First-principles data

| formula | symmetry | system | method | isotropic ¹³C hyperfine coupling a [MHz] | axial ¹³C hyperfine coupling b (A∥ = a + 2b) [MHz] | net spin on the atom (in its Voronoi cell) [electrons] |
|---|---|---|---|---|---|---|
| 4H-SiC | P6<sub>3</sub>mc | Si-site Ni (Ni<sub>Si</sub>), 4H polytype, charge -2, spin 1, on the hexagonal site of Si, about C3v symmetry, nucleus: C with 3 Si at 1.81 Å and 1 Ni at 2.03 Å, 2.03 Å from the atom with the most spin | PBEsol on HSE06 geometries | -2.51 | 0.37 | 0.037 |